First-principles data

cubic Cu2LiSi (Fm-3m, no. 225), at p = 5 GPa by LDA → theoretical band gap 0.00 eV
SrPd2P4 (I4/mmm) by WC → volume 19.2 Å³ per atom
orthorhombic AuAg5 (Pmmm, no. 47) by r2SCAN → volume 17.3 Å³ per atom
orthorhombic Au3Cu3As2 (Fmmm, no. 69) by r2SCAN → highest zone-centre vibration of the computed cell 332.2 cm⁻¹